diamond cubic Si, defect pair of a gold substitutional and a carbon interstitial defect, charge -2, spin 1/2, about Cs symmetry, nucleus: Si with 4 Si at 2.33 to 2.37 Å, 3.29 Å from the atom with the most spin, mean of 2 alike; r2SCAN on HSE06 geometries (remark: another electronic state than HSE06's; the isotropic part lacks core polarization); isotropic part of the ²⁹Si hyperfine tensor -50.7 MHz; anisotropic ²⁹Si hyperfine constant b (A∥ = a + 2b) -2.87 MHz